First-principles data

When the reaction O(surface) + Br2(g) → 2 Br(surface) + 1/2 O2(g) on originally bare rutile-type TiO$_{2}$(110) slab with 1.7 O nm⁻² removed and 2 Br added in place of each (lateral cell area of 1.15 nm²) is calculated with RPBE//r2SCAN+rVV10 (remark: not checked against measurements; a rebuilt layer, which a real surface needn't reach; sensitive to the slab's thickness), the mean ΔE$_{rxn}$ from zero up to this coverage is 1.03 eV. When the reaction O(surface) + 2 HBr(g) → 2 Br(surface) + H2O(g) on originally bare MgO(100) in which 5.7 O per nm² were replaced by 2 Br apiece (lateral cell area of 1.41 nm²) is calculated with HSE06//r2SCAN+rVV10 (remark: not checked against measurements; a rebuilt layer, which a real surface needn't reach), the mean ΔE$_{rxn}$ from zero up to this coverage is -0.71 eV and the mean ΔE$_{rxn}$ from 2.8 nm⁻² up to this coverage is -0.53 eV. We ran rev-vdW-DF2//r2SCAN+rVV10 on the reaction HCl(g) → Cl(surface) + 1/2 H2(g) on clean Ir(111) surface after uptake of 5.2 Cl atoms/nm² (lateral cell area of 0.76 nm²) (remark: r2SCAN+rVV10 missed its lab check) and found that its mean ΔE$_{rxn}$ from zero up to this coverage is -0.82 eV. We ran r2SCAN+rVV10 on the reaction O(surface) + Br2(g) → 2 Br(surface) + 1/2 O2(g) on originally adsorbate-free amorphous InGaZnO$_{4}$ following oxygen-to-bromine exchange (6.0 O removed per nm², 2 Br added per O removed) (lateral cell area of 1.16 nm²) (remark: not checked against measurements; a rebuilt layer, which a real surface needn't reach; one patch of a glass that a learned potential made) and found that its mean ΔE$_{rxn}$ from zero up to this coverage is -0.86 eV. When the reaction O(surface) + 2 HF(g) → 2 F(surface) + H2O(g) on α-quartz SiO$_{2}$(0001) after exchange of 7.0 O/nm² for F at a F:O ratio of 2:1, starting from the bare siloxane termination (lateral cell area of 1.44 nm²) is calculated with RPBE//r2SCAN+rVV10 (remark: not checked against measurements; a rebuilt layer, which a real surface needn't reach), the mean ΔE$_{rxn}$ from zero up to this coverage is -1.22 eV and the mean ΔE$_{rxn}$ from 4.9 nm⁻² up to this coverage is -0.66 eV. We ran rev-vdW-DF2//r2SCAN+rVV10 on the reaction OH(surface) + 1/2 Br2(g) → Br(surface) + 1/2 O2(g) + 1/2 H2(g) on hydroxylated (0001) surface of wurtzite ZnO with 5.6 nm⁻² bridging OH, after Br-for-OH exchange of 1.8 nm⁻² (lateral cell area of 1.08 nm²) (remark: not checked against measurements; a rebuilt layer, which a real surface needn't reach; the polar slab has an unscreened field) and found that its mean ΔE$_{rxn}$ from zero up to this coverage is 0.67 eV. We ran HSE06//r2SCAN+rVV10 on the reaction O(surface) + F2(g) → 2 F(surface) + 1/2 O2(g) on fluorinated rutile-type SnO$_{2}$(110) bearing 4.7 terminal and 4.7 bridging F per nm², following O-to-F exchange of 3.1 O/nm² (2 F per O) (lateral cell area of 1.29 nm²) (remark: not checked against measurements; a rebuilt layer, which a real surface needn't reach; sensitive to the slab's thickness) and found that its mean ΔE$_{rxn}$ from zero up to this coverage is -3.47 eV. We ran rev-vdW-DF2//r2SCAN+rVV10 on the reaction O(g) → O(surface) on clean Cu(100) surface after uptake of 23.7 O atoms/nm² (lateral cell area of 1.01 nm²) (remark: r2SCAN+rVV10 missed its lab check; a rebuilt layer, which a real surface needn't reach; its electronic state is in doubt; r2SCAN+rVV10's magnetism here may be an artefact) and found that its mean ΔE$_{rxn}$ from zero up to this coverage is -4.47 eV. When the reaction HCl(g) → HCl(surface, split or whole) on initially bare AlN(10-10), after adsorbing 1.1 HCl per nm² (0.93 nm² cell) is calculated with RPBE//r2SCAN+rVV10 (remark: not checked against measurements), the mean ΔE$_{rxn}$ from zero up to this coverage is -2.87 eV. We ran RPBE//r2SCAN+rVV10 on the reaction HCl(g) → HCl(surface, split or whole) on hydroxylated monoclinic HfO2(-111), with 2.3 terminal OH and 2.3 bridging OH per nm², after adsorbing 0.8 HCl per nm² (1.31 nm² cell) (remark: not checked against measurements) and found that its mean ΔE$_{rxn}$ from zero up to this coverage is -1.27 eV. When the reaction 1/2 H2(g) → H(surface) on clean Al(110) surface after uptake of 13.3 H atoms/nm² (lateral cell area of 0.90 nm²) is calculated with RPBE//r2SCAN+rVV10 (remark: r2SCAN+rVV10 missed its lab check; a rebuilt layer, which a real surface needn't reach), the mean ΔE$_{rxn}$ from zero up to this coverage is 0.12 eV and the mean ΔE$_{rxn}$ from 8.9 nm⁻² up to this coverage is 0.13 eV. When the reaction 1/2 F2(g) → F(surface) on initially bare Si0.5Ge0.5(100), with buckled dimers (p(2×2)), after adsorbing 8.2 F per nm² (1.23 nm² cell) is calculated with RPBE//r2SCAN+rVV10 (remark: r2SCAN+rVV10 missed its lab check on metals; a rebuilt layer, which a real surface needn't reach; one random arrangement of the alloy), the mean ΔE$_{rxn}$ from zero up to this coverage is -4.04 eV and the mean ΔE$_{rxn}$ from 6.5 nm⁻² up to this coverage is -4.09 eV. When the reaction HF(g) → F(surface) + 1/2 H2(g) on Ru(0001), with a quarter layer of O in hcp hollows (2×2), after adsorbing 23.8 F per nm² (1.01 nm² cell) is calculated with RPBE//r2SCAN+rVV10 (remark: r2SCAN+rVV10 missed its lab check; a rebuilt layer, which a real surface needn't reach), the mean ΔE$_{rxn}$ from zero up to this coverage is 0.62 eV. We ran RPBE//r2SCAN+rVV10 on the reaction H(surface) + HI(g) → I(surface) + H2(g) on Si(111), with one H on each top Si atom, after replacing 0.9 H per nm² by I (1.15 nm² cell) (remark: r2SCAN+rVV10 missed its lab check on metals) and found that its mean ΔE$_{rxn}$ from zero up to this coverage is -0.68 eV. We ran r2SCAN+rVV10 on the reaction 1/2 F2(g) → F(surface) on clean Mo(100) surface after uptake of 30.3 F atoms/nm² (lateral cell area of 0.79 nm²) (remark: this method missed its lab check; a rebuilt layer, which a real surface needn't reach; its electronic state is in doubt; r2SCAN+rVV10's magnetism here may be an artefact) and found that its mean ΔE$_{rxn}$ from zero up to this coverage is -3.76 eV and its mean ΔE$_{rxn}$ from 20.2 nm⁻² up to this coverage is -3.37 eV. We ran rev-vdW-DF2//r2SCAN+rVV10 on the reaction N(surface) + 1/2 O2(g) → O(surface) + 1/2 N2(g) on initially bare TiN(100), after replacing 11.2 N per nm² by O (0.71 nm² cell) (remark: not checked against measurements; the slab may be too thin) and found that its mean ΔE$_{rxn}$ from zero up to this coverage is -1.74 eV.